Relaxed structures from a DFT study of Mn at the coincidence interface of Ir(111) with bcc Ta(110)

They can include metastable forms and reference structures, such as a clean host or a free molecule. Learned potentials proposed many of the starting structures, and made any amorphous part.

A slab (Ir71MnTa40, net moment 2.9 μB), relaxed in r2SCAN with the first 22 atoms held:
112
Lattice="-4.078 7.0634 0 -6.7967 -7.0634 0 0 0 33.3" pbc="T T F"
Ta -5.884 -4.932 13.444
Ta -3.513 -3.5 13.44
Ta -6.576 -2.019 13.402
Ta -9.434 -0.747 13.437
Ta -3.997 -0.747 13.437
Ta -7.019 0.836 13.43
Ta -1.581 0.836 13.43
Ta -4.524 2.131 13.444
Ta -2.153 3.563 13.44
Ta -5.216 5.044 13.402
Ir -7.077 -4.745 15.714
Ir -8.327 -2.372 15.716
Ir -5.56 -2.445 15.664
Ir -2.89 -2.372 15.716
Ir -2.92 2.25 15.705
Ir -8.357 2.25 15.705
Ir -5.717 2.318 15.714
Ir -4.201 4.618 15.664
Ir -7.022 -0.145 15.756
Ir -1.585 -0.145 15.756
Ir -9.772 0.006 15.806
Ir -4.335 0.006 15.806
Ta -7.44 -4.192 6.504
Ta -4.984 -2.779 6.502
Ta -7.979 -1.366 6.505
Ta -2.542 -1.367 6.505
Ta -5.535 0.046 6.503
Ta -0.098 0.046 6.504
Ta -8.525 1.456 6.509
Ta -3.088 1.456 6.509
Ta -6.08 2.872 6.503
Ta -3.624 4.284 6.501
Ta -3.495 -3.487 8.744
Ta -2.137 3.576 8.744
Ta -5.938 -4.899 8.755
Ta -6.487 -2.076 8.752
Ta -9.478 -0.66 8.752
Ta -4.041 -0.66 8.752
Ta -7.023 0.752 8.755
Ta -1.587 0.752 8.755
Ta -4.58 2.164 8.755
Ta -5.127 4.988 8.752
Ta -7.417 -4.199 11.081
Ta -5.004 -2.776 11.066
Ta -7.988 -1.364 11.079
Ta -2.55 -1.364 11.078
Ta -5.527 0.041 11.103
Ta -0.09 0.041 11.102
Ta -8.524 1.462 11.088
Ta -3.087 1.462 11.087
Ta -6.058 2.863 11.081
Ta -3.644 4.287 11.066
Ir -5.675 -5.525 18.01
Ir -7.007 -3.194 17.973
Ir -4.266 -3.217 18.002
Ir -5.648 -0.864 17.991
Ir -8.399 -0.827 18.009
Ir -2.96 -0.827 18.007
Ir -7.021 1.487 17.99
Ir -4.315 1.539 18.013
Ir -1.583 1.488 17.991
Ir -2.911 3.844 17.987
Ir -5.639 3.874 17.964
Ir -4.288 6.202 17.994
Ir -7.018 -6.34 20.204
Ir -8.36 -3.981 20.198
Ir -5.651 -3.974 20.205
Ir -9.734 -1.637 20.206
Ir -7.014 -1.627 20.208
Ir -4.296 -1.638 20.202
Ir -1.578 -1.63 20.209
Ir -8.377 0.728 20.205
Ir -5.655 0.724 20.203
Ir -2.945 0.73 20.207
Ir -7.004 3.08 20.199
Ir -4.291 3.088 20.207
Ir -7.013 -4.766 22.425
Ir -8.372 -2.412 22.435
Ir -5.65 -2.415 22.433
Ir -2.933 -2.412 22.439
Ir -9.73 -0.059 22.43
Ir -7.002 -0.053 22.433
Ir -4.293 -0.058 22.428
Ir -1.583 -0.054 22.438
Ir -8.368 2.299 22.429
Ir -5.653 2.296 22.426
Ir -2.932 2.296 22.428
Ir -4.294 4.641 22.439
Ir -5.652 -5.552 24.631
Ir -7.015 -3.202 24.633
Ir -4.291 -3.198 24.632
Ir -8.363 -0.836 24.637
Ir -5.645 -0.832 24.638
Ir -2.947 -0.82 24.638
Ir -7.008 1.506 24.635
Mn -4.292 1.511 24.643
Ir -1.576 1.522 24.638
Ir -5.642 3.839 24.639
Ir -2.936 3.851 24.643
Ir -4.296 6.219 24.64
Ir -7.01 -6.338 26.802
Ir -8.382 -3.985 26.805
Ir -5.654 -3.979 26.8
Ir -9.729 -1.617 26.799
Ir -7.012 -1.634 26.8
Ir -4.292 -1.613 26.796
Ir -1.58 -1.631 26.793
Ir -8.373 0.732 26.805
Ir -5.64 0.738 26.794
Ir -2.946 0.741 26.794
Ir -7.002 3.077 26.798
Ir -4.294 3.064 26.799

A slab (Ir71MnTa40, net moment 3.2 μB), relaxed in r2SCAN with the first 22 atoms held:
112
Lattice="-4.078 7.0634 0 -6.7967 -7.0634 0 0 0 33.3" pbc="T T F"
Ta -5.884 -4.932 13.444
Ta -3.513 -3.5 13.44
Ta -6.576 -2.019 13.402
Ta -9.434 -0.747 13.437
Ta -3.997 -0.747 13.437
Ta -7.019 0.836 13.43
Ta -1.581 0.836 13.43
Ta -4.524 2.131 13.444
Ta -2.153 3.563 13.44
Ta -5.216 5.044 13.402
Ir -7.077 -4.745 15.714
Ir -8.327 -2.372 15.716
Ir -5.56 -2.445 15.664
Ir -2.89 -2.372 15.716
Ir -2.92 2.25 15.705
Ir -8.357 2.25 15.705
Ir -5.717 2.318 15.714
Ir -4.201 4.618 15.664
Ir -7.022 -0.145 15.756
Ir -1.585 -0.145 15.756
Ir -9.772 0.006 15.806
Ir -4.335 0.006 15.806
Ta -7.44 -4.192 6.504
Ta -4.984 -2.78 6.502
Ta -7.979 -1.367 6.505
Ta -2.541 -1.367 6.506
Ta -5.535 0.045 6.504
Ta -0.097 0.045 6.504
Ta -8.525 1.455 6.51
Ta -3.088 1.455 6.51
Ta -6.081 2.871 6.504
Ta -3.624 4.283 6.501
Ta -3.495 -3.488 8.745
Ta -2.136 3.576 8.744
Ta -5.939 -4.899 8.756
Ta -6.487 -2.076 8.752
Ta -9.478 -0.66 8.752
Ta -4.04 -0.661 8.753
Ta -7.024 0.751 8.755
Ta -1.586 0.751 8.756
Ta -4.58 2.164 8.756
Ta -5.127 4.987 8.753
Ta -7.417 -4.2 11.081
Ta -5.003 -2.776 11.066
Ta -7.987 -1.364 11.079
Ta -2.55 -1.365 11.079
Ta -5.527 0.041 11.102
Ta -0.09 0.041 11.102
Ta -8.524 1.461 11.087
Ta -3.087 1.461 11.088
Ta -6.058 2.863 11.082
Ta -3.644 4.287 11.066
Ir -5.671 -5.523 18.008
Ir -6.997 -3.189 17.963
Ir -4.265 -3.219 17.988
Ir -5.644 -0.861 17.995
Ir -8.396 -0.827 18.008
Ir -2.958 -0.826 18.014
Ir -7.018 1.488 17.992
Ir -4.311 1.537 18.018
Ir -1.581 1.489 17.991
Ir -2.906 3.845 17.989
Ir -5.637 3.874 17.965
Ir -4.285 6.203 17.994
Ir -7.008 -6.339 20.2
Ir -8.357 -3.978 20.198
Ir -5.645 -3.972 20.202
Ir -9.728 -1.635 20.21
Ir -7.012 -1.631 20.204
Ir -4.291 -1.637 20.203
Ir -1.572 -1.631 20.205
Ir -8.377 0.73 20.202
Ir -5.659 0.721 20.209
Ir -2.933 0.732 20.22
Ir -6.998 3.083 20.201
Ir -4.286 3.093 20.203
Ir -7.009 -4.767 22.423
Ir -8.367 -2.413 22.436
Ir -5.648 -2.413 22.429
Ir -2.926 -2.411 22.434
Ir -9.725 -0.057 22.434
Ir -7 -0.051 22.419
Ir -4.289 -0.061 22.433
Ir -1.572 -0.053 22.421
Ir -8.364 2.295 22.429
Ir -5.646 2.303 22.426
Ir -2.925 2.294 22.419
Ir -4.285 4.652 22.433
Ir -5.647 -5.566 24.646
Ir -7.018 -3.189 24.645
Ir -4.285 -3.197 24.635
Ir -5.652 -0.841 24.627
Ir -2.922 -0.831 24.629
Ir -7 1.511 24.625
Ir -4.278 1.509 24.633
Ir -1.574 1.51 24.622
Ir -5.627 3.878 24.642
Ir -8.38 -0.851 24.651
Ir -2.928 3.89 24.663
Ir -4.269 6.21 24.662
Ir -7.006 -6.302 26.804
Ir -8.346 -3.997 26.805
Ir -5.658 -3.983 26.814
Ir -1.613 -1.651 26.801
Ir -6.967 -1.627 26.799
Ir -4.29 -1.621 26.806
Ir -8.359 0.748 26.799
Ir -5.66 0.726 26.803
Ir -2.905 0.733 26.802
Ir -6.997 3.075 26.81
Ir -4.312 3.076 26.802
Mn -9.726 -1.627 27.023

A slab (Ir72MnTa40, net moment 3.4 μB), relaxed in r2SCAN with the first 22 atoms held:
113
Lattice="-4.078 7.0634 0 -6.7967 -7.0634 0 0 0 33.3" pbc="T T F"
Ta -5.884 -4.932 13.444
Ta -3.513 -3.5 13.44
Ta -6.576 -2.019 13.402
Ta -9.434 -0.747 13.437
Ta -3.997 -0.747 13.437
Ta -7.019 0.836 13.43
Ta -1.581 0.836 13.43
Ta -4.524 2.131 13.444
Ta -2.153 3.563 13.44
Ta -5.216 5.044 13.402
Ir -7.077 -4.745 15.714
Ir -8.327 -2.372 15.716
Ir -5.56 -2.445 15.664
Ir -2.89 -2.372 15.716
Ir -2.92 2.25 15.705
Ir -8.357 2.25 15.705
Ir -5.717 2.318 15.714
Ir -4.201 4.618 15.664
Ir -7.022 -0.145 15.756
Ir -1.585 -0.145 15.756
Ir -9.772 0.006 15.806
Ir -4.335 0.006 15.806
Mn -4.574 2.165 4.494
Ta -7.426 -4.171 6.487
Ta -4.986 -2.797 6.486
Ta -7.979 -1.367 6.476
Ta -2.542 -1.368 6.473
Ta -5.518 0.069 6.464
Ta -0.095 0.059 6.487
Ta -8.537 1.433 6.493
Ta -3.022 1.422 6.53
Ta -6.143 2.901 6.522
Ta -3.64 4.259 6.461
Ta -6.489 -2.074 8.74
Ta -9.474 -0.663 8.739
Ta -2.134 3.58 8.74
Ta -5.938 -4.899 8.762
Ta -3.51 -3.482 8.773
Ta -4.043 -0.665 8.751
Ta -7.025 0.747 8.751
Ta -1.57 0.745 8.784
Ta -4.579 2.164 8.769
Ta -5.124 4.991 8.751
Ta -7.418 -4.203 11.083
Ta -5.01 -2.77 11.065
Ta -7.987 -1.365 11.072
Ta -2.55 -1.365 11.082
Ta -5.525 0.046 11.1
Ta -0.083 0.036 11.101
Ta -8.522 1.466 11.089
Ta -3.088 1.464 11.093
Ta -6.056 2.862 11.086
Ta -3.645 4.283 11.064
Ir -5.675 -5.524 18.011
Ir -7 -3.19 17.967
Ir -4.269 -3.219 17.991
Ir -5.647 -0.862 17.995
Ir -8.398 -0.828 18.01
Ir -2.96 -0.828 18.01
Ir -7.021 1.488 17.994
Ir -4.315 1.54 18.011
Ir -1.583 1.488 17.994
Ir -2.909 3.844 17.991
Ir -5.64 3.873 17.967
Ir -4.288 6.202 17.995
Ir -7.017 -6.34 20.205
Ir -8.362 -3.983 20.204
Ir -5.649 -3.972 20.206
Ir -9.732 -1.636 20.206
Ir -7.015 -1.63 20.208
Ir -4.295 -1.636 20.206
Ir -1.578 -1.63 20.208
Ir -8.379 0.728 20.206
Ir -5.657 0.724 20.205
Ir -2.941 0.728 20.206
Ir -7.003 3.081 20.204
Ir -4.29 3.091 20.206
Ir -7.012 -4.766 22.427
Ir -8.371 -2.413 22.435
Ir -5.651 -2.414 22.432
Ir -2.934 -2.413 22.435
Ir -9.729 -0.058 22.431
Ir -7.011 -0.057 22.432
Ir -4.292 -0.058 22.431
Ir -1.573 -0.057 22.432
Ir -8.369 2.296 22.431
Ir -5.653 2.297 22.427
Ir -2.931 2.296 22.431
Ir -4.291 4.649 22.432
Ir -5.652 -5.551 24.639
Ir -7.01 -3.198 24.64
Ir -4.291 -3.198 24.642
Ir -8.372 -0.843 24.64
Ir -5.652 -0.843 24.641
Ir -2.934 -0.843 24.641
Ir -7.011 1.511 24.638
Ir -4.292 1.512 24.639
Ir -1.573 1.511 24.638
Ir -5.651 3.865 24.64
Ir -2.932 3.865 24.642
Ir -4.292 6.22 24.641
Ir -7.012 -6.334 26.811
Ir -8.372 -3.982 26.812
Ir -5.653 -3.981 26.811
Ir -9.732 -1.626 26.811
Ir -7.013 -1.627 26.811
Ir -4.295 -1.626 26.811
Ir -1.575 -1.627 26.811
Ir -8.369 0.727 26.811
Ir -5.653 0.73 26.811
Ir -2.932 0.727 26.811
Ir -7.012 3.081 26.812
Ir -4.294 3.082 26.811

A slab (Ir72MnTa40, net moment 3.6 μB), relaxed in r2SCAN with the first 22 atoms held:
113
Lattice="-4.078 7.0634 0 -6.7967 -7.0634 0 0 0 33.3" pbc="T T F"
Ta -5.884 -4.932 13.444
Ta -3.513 -3.5 13.44
Ta -6.576 -2.019 13.402
Ta -9.434 -0.747 13.437
Ta -3.997 -0.747 13.437
Ta -7.019 0.836 13.43
Ta -1.581 0.836 13.43
Ta -4.524 2.131 13.444
Ta -2.153 3.563 13.44
Ta -5.216 5.044 13.402
Ir -7.077 -4.745 15.714
Ir -8.327 -2.372 15.716
Ir -5.56 -2.445 15.664
Ir -2.89 -2.372 15.716
Ir -2.92 2.25 15.705
Ir -8.357 2.25 15.705
Ir -5.717 2.318 15.714
Ir -4.201 4.618 15.664
Ir -7.022 -0.145 15.756
Ir -1.585 -0.145 15.756
Ir -9.772 0.006 15.806
Ir -4.335 0.006 15.806
Ta -7.439 -4.192 6.504
Ta -4.983 -2.78 6.502
Ta -7.978 -1.367 6.506
Ta -2.541 -1.367 6.506
Ta -5.534 0.045 6.504
Ta -0.096 0.045 6.504
Ta -8.525 1.455 6.51
Ta -3.087 1.455 6.51
Ta -6.08 2.871 6.504
Ta -3.623 4.283 6.501
Ta -3.495 -3.488 8.745
Ta -2.136 3.576 8.745
Ta -5.938 -4.899 8.756
Ta -6.486 -2.076 8.753
Ta -9.477 -0.661 8.753
Ta -4.04 -0.661 8.752
Ta -7.023 0.751 8.755
Ta -1.586 0.751 8.756
Ta -4.579 2.164 8.756
Ta -5.127 4.987 8.753
Ta -7.417 -4.2 11.082
Ta -5.003 -2.776 11.066
Ta -7.987 -1.364 11.079
Ta -2.55 -1.364 11.079
Ta -5.526 0.041 11.103
Ta -0.089 0.041 11.103
Ta -8.524 1.462 11.088
Ta -3.086 1.461 11.087
Ta -6.057 2.864 11.082
Ta -3.643 4.287 11.066
Ir -5.674 -5.524 18.011
Ir -7 -3.19 17.966
Ir -4.268 -3.219 17.991
Ir -5.647 -0.86 17.996
Ir -8.398 -0.828 18.009
Ir -2.96 -0.826 18.011
Ir -7.02 1.487 17.996
Ir -4.316 1.538 18.014
Ir -1.584 1.488 17.993
Ir -2.91 3.843 17.989
Ir -5.641 3.871 17.969
Ir -4.288 6.202 17.995
Ir -7.016 -6.341 20.205
Ir -8.361 -3.981 20.203
Ir -5.65 -3.973 20.205
Ir -9.732 -1.636 20.206
Ir -7.016 -1.632 20.207
Ir -4.294 -1.638 20.205
Ir -1.577 -1.63 20.205
Ir -8.382 0.727 20.206
Ir -5.658 0.722 20.21
Ir -2.938 0.728 20.208
Ir -7.004 3.082 20.204
Ir -4.288 3.095 20.207
Ir -7.013 -4.766 22.425
Ir -8.372 -2.415 22.434
Ir -5.65 -2.413 22.433
Ir -2.933 -2.413 22.436
Ir -9.728 -0.057 22.431
Ir -7.007 -0.056 22.427
Ir -4.296 -0.056 22.429
Ir -1.575 -0.057 22.433
Ir -8.362 2.299 22.425
Ir -5.653 2.291 22.427
Ir -2.936 2.293 22.419
Ir -4.293 4.646 22.434
Ir -5.654 -5.559 24.634
Ir -7.013 -3.199 24.633
Ir -4.291 -3.197 24.64
Ir -8.381 -0.843 24.636
Ir -5.652 -0.845 24.644
Ir -2.925 -0.84 24.637
Ir -7.017 1.508 24.646
Ir -1.573 1.506 24.637
Ir -5.645 3.87 24.638
Ir -2.936 3.869 24.642
Ir -4.285 1.515 24.653
Ir -4.292 6.221 24.654
Ir -7.011 -6.271 26.846
Ir -8.372 -3.982 26.811
Ir -5.647 -3.978 26.806
Ir -9.682 -1.658 26.848
Ir -1.626 -1.659 26.847
Ir -7.009 -1.623 26.808
Ir -4.299 -1.623 26.809
Ir -8.364 0.73 26.814
Ir -5.655 0.724 26.812
Ir -2.938 0.728 26.816
Ir -7.016 3.077 26.81
Ir -4.297 3.075 26.815
Mn -4.295 6.23 28.779

A slab (Ir72MnTa40, net moment 3.6 μB), relaxed in r2SCAN with the first 22 atoms held:
113
Lattice="-4.078 7.0634 0 -6.7967 -7.0634 0 0 0 33.3" pbc="T T F"
Ta -5.884 -4.932 13.444
Ta -3.513 -3.5 13.44
Ta -6.576 -2.019 13.402
Ta -9.434 -0.747 13.437
Ta -3.997 -0.747 13.437
Ta -7.019 0.836 13.43
Ta -1.581 0.836 13.43
Ta -4.524 2.131 13.444
Ta -2.153 3.563 13.44
Ta -5.216 5.044 13.402
Ir -7.077 -4.745 15.714
Ir -8.327 -2.372 15.716
Ir -5.56 -2.445 15.664
Ir -2.89 -2.372 15.716
Ir -2.92 2.25 15.705
Ir -8.357 2.25 15.705
Ir -5.717 2.318 15.714
Ir -4.201 4.618 15.664
Ir -7.022 -0.145 15.756
Ir -1.585 -0.145 15.756
Ir -9.772 0.006 15.806
Ir -4.335 0.006 15.806
Ta -7.439 -4.192 6.504
Ta -4.983 -2.78 6.502
Ta -7.978 -1.367 6.506
Ta -2.541 -1.366 6.506
Ta -5.534 0.045 6.504
Ta -0.097 0.045 6.505
Ta -8.525 1.455 6.51
Ta -3.087 1.455 6.51
Ta -6.08 2.872 6.504
Ta -3.624 4.284 6.501
Ta -3.495 -3.487 8.745
Ta -2.136 3.576 8.745
Ta -5.939 -4.899 8.756
Ta -6.487 -2.076 8.753
Ta -9.477 -0.66 8.752
Ta -4.04 -0.66 8.752
Ta -7.023 0.751 8.755
Ta -1.586 0.751 8.756
Ta -4.579 2.165 8.756
Ta -5.127 4.987 8.752
Ta -7.417 -4.2 11.082
Ta -5.003 -2.776 11.066
Ta -7.988 -1.364 11.079
Ta -2.55 -1.364 11.079
Ta -5.527 0.041 11.102
Ta -0.089 0.041 11.103
Ta -8.524 1.462 11.087
Ta -3.087 1.462 11.088
Ta -6.057 2.864 11.081
Ta -3.644 4.287 11.066
Ir -5.676 -5.524 18.012
Ir -7.001 -3.189 17.968
Ir -4.27 -3.218 17.99
Ir -5.648 -0.86 17.995
Ir -8.399 -0.827 18.009
Ir -2.961 -0.827 18.009
Ir -7.022 1.489 17.992
Ir -4.316 1.541 18.009
Ir -1.584 1.488 17.995
Ir -2.91 3.846 17.991
Ir -5.641 3.875 17.965
Ir -4.288 6.203 17.996
Ir -7.019 -6.337 20.207
Ir -8.364 -3.981 20.2
Ir -5.649 -3.968 20.205
Ir -9.732 -1.636 20.207
Ir -7.014 -1.629 20.207
Ir -4.298 -1.635 20.207
Ir -1.582 -1.631 20.207
Ir -8.376 0.733 20.206
Ir -5.658 0.725 20.203
Ir -2.946 0.73 20.205
Ir -7.004 3.083 20.202
Ir -4.292 3.091 20.205
Ir -7.015 -4.765 22.426
Ir -8.374 -2.411 22.433
Ir -5.653 -2.412 22.436
Ir -2.934 -2.41 22.433
Ir -9.738 -0.062 22.411
Ir -7.015 -0.054 22.43
Ir -4.292 -0.054 22.429
Ir -1.568 -0.051 22.423
Ir -8.371 2.295 22.429
Ir -5.656 2.299 22.427
Ir -2.932 2.298 22.431
Ir -4.294 4.651 22.434
Ir -5.652 -5.553 24.627
Ir -7.005 -3.19 24.646
Ir -4.301 -3.191 24.647
Ir -8.374 -0.838 24.628
Ir -5.654 -0.848 24.645
Ir -2.937 -0.841 24.626
Ir -7.013 1.513 24.645
Ir -4.299 1.51 24.639
Ir -1.574 1.517 24.642
Ir -5.661 3.866 24.641
Ir -2.926 3.869 24.643
Ir -4.295 6.222 24.645
Ir -7.016 -6.334 26.806
Ir -8.384 -3.984 26.818
Ir -5.656 -4.021 26.849
Ir -9.736 -1.625 26.807
Ir -1.578 -1.625 26.805
Ir -8.377 0.727 26.804
Ir -5.653 0.742 26.817
Ir -2.931 0.729 26.805
Ir -7.006 3.079 26.82
Ir -4.296 3.088 26.807
Ir -7.048 -1.603 26.851
Ir -4.264 -1.601 26.851
Mn -5.657 -2.415 28.809
